Computed values

TaSn<sub>3</sub>S<sub>2</sub>Se<sub>6</sub> (space group P3m1, no. 156) by r2SCAN+D3(BJ) -> density of states within about 0.4 eV of the Fermi energy 0.206 states/eV per atom
PtGaS (space group P21) by r2SCAN+SOC (remark: doubtful: it includes the strain energy of another functional's geometry) -> formation energy per atom -0.58 eV atom⁻¹
ordered Hf<sub>0.75</sub>Ti<sub>0.25</sub>Te<sub>2</sub> (space group R-3m, no. 166), 2D sheet, 1-layer by rev-vdW-DF2 (remark: doubtful) -> density of states within about 0.2 eV of the Fermi energy 0.254 states/eV per atom
ordered Si<sub>0.5</sub>Ge<sub>0.5</sub> (space group Imm2, no. 44), neutral silicon-on-germanium antisite defect (next to 3 Ge and 1 Si), in the silicon-rich limit, using a cell of 32 atoms by DFT (LDA) -> energy of formation 0.05 eV
Rb<sub>2</sub>Cu<sub>2</sub>STe (space group Amm2, no. 38), substitutional nitrogen impurity at the sulfur site, 1 of 6 replaced by DFT-PBEsol -> ΔE<sub>sub</sub> 3.60 eV
CaCO3-IIIb (space group P-1), neutral O vacancy (site 4 of 6), 40-atom cell by DFT-HSE06 -> calculated largest energy gap near the Fermi level 4.844 eV, calculated electronic gap between occupied and empty levels 4.844 eV
Rb<sub>2</sub>CdSbH (space group P2<sub>1</sub>/m, no. 11), (010)-oriented surface, 4.7 Å thick layer by r2SCAN+SOC (remark: doubtful: it includes the strain energy of another functional's geometry) -> E<sub>surf</sub> 0.31 J/m2
PdAg<sub>2</sub> intermetallic (space group Pnma, no. 62), (100)-oriented surface, 11.5 Å thick layer by DFT-r2SCAN -> mean distance to the closest neighbouring atom 2.740 angstrom, separation of the film's two opposite outermost atomic planes 10.19 angstrom, closest atom–atom distance 2.665 angstrom
ZrV6Sn4 (space group C2/m), neutral Sn vacancy (12-fold site), 33-atom cell by DFT-r2SCAN -> density of states within about 0.4 eV of the Fermi energy 0.665 states/eV per atom
Y<sub>6</sub>RuGa<sub>2</sub> intermetallic (space group P-62m, no. 189), (10-10)-oriented surface, 20.0 Å thick layer by DFT-r2SCAN -> density of states within about 0.2 eV of the Fermi energy 0.966 states/eV per atom
Na<sub>3</sub>Ba<sub>3</sub>AsSb<sub>2</sub> (space group P-62m, no. 189), (10-10)-oriented surface, 14.4 Å thick layer by DFT-HSE06 -> electron affinity (EA) 2.07 eV
HfSnSe<sub>4</sub> (hafnium tin selenide) (space group P2<sub>1</sub>/m, no. 11), 2D sheet, 1-layer by r2SCAN+D3(BJ) -> electron affinity (EA) 5.18 eV
LaIrGe (space group P63/mmc), (11-20) surface, 8.5 Å film by HISS (remark: doubtful: it includes the strain energy of another functional's geometry) -> E<sub>surf</sub> 1.27 J/m2
Ti<sub>4</sub>Fe<sub>2</sub>PdPtSb<sub>4</sub> (space group I-4, no. 82) by GW (G₀W₀@HSE06) -> calculated bandgap energy 1.06 eV
Co<sub>2</sub>Ni<sub>3</sub>Al<sub>3</sub> intermetallic (space group Amm2, no. 38) by EAM (force field) (remark: doubtful: it relaxed to a cell whose proportions differ from the given one's by over 8%) -> average volume per atom 11.6 Å³/atom
CaIn<sub>2</sub>PbCl<sub>6</sub> (calcium indium lead chloride) (space group R3, no. 146), neutral xenon in an interstitial position, 30-atom host supercell, chemical potentials taken from the elemental phases by AM05 (remark: doubtful: it includes the strain energy of another functional's geometry) -> energy of formation 0.90 eV
ordered Ba<sub>0.25</sub>Ca<sub>0.75</sub>Se (space group P4/mmm, no. 123), (110)-oriented surface, 12.2 Å thick layer by DFT-HSE06 -> electron affinity (EA) 1.97 eV
In3Al5P6Sb2 (space group Cm), neutral Al vacancy (site 5 of 5), 48-atom cell by MS1 -> density of states within about 0.4 eV of the Fermi energy 0.185 states/eV per atom
LiAg<sub>3</sub>Br<sub>4</sub> (lithium silver bromide) (space group I-42m, no. 121), neutral vacancy on the silver sublattice (site 2 of 2), 32-atom host supercell, chemical potentials taken from the elemental phases by DFT-HSE06 (remark: doubtful: it includes the strain energy of another functional's geometry) -> energy of formation 1.97 eV
pyrite-type palladium dinitride by DFT-HSE06 -> calculated electronic gap between occupied and empty levels 0.121 eV
Pd<sub>7</sub>Au<sub>5</sub> intermetallic (space group C2/m, no. 12), (100)-oriented surface, 6.4 Å thick layer by EAM (force field) -> E<sub>surf</sub> 1.27 J/m2
Hf<sub>3</sub>Co<sub>2</sub>PtGe<sub>3</sub> (hafnium cobalt platinum germanide) (space group Amm2, no. 38) by DFT-r2SCAN -> formation energy per atom -0.71 eV atom⁻¹
ordered Zr<sub>0.5</sub>Ti<sub>0.5</sub>N (space group I4<sub>1</sub>/amd, no. 141), neutral titanium-on-zirconium antisite defect, 32-atom host supercell, chemical potentials taken from the elemental phases by MS-B86bl (remark: doubtful: it includes the strain energy of another functional's geometry) -> energy of formation 0.01 eV
Mn<sub>2</sub>CuCoSe<sub>4</sub> (manganese copper cobalt selenide) (space group P-42m, no. 111) by WC (remark: doubtful: it includes the strain energy of another functional's geometry) -> formation energy per atom -0.25 eV atom⁻¹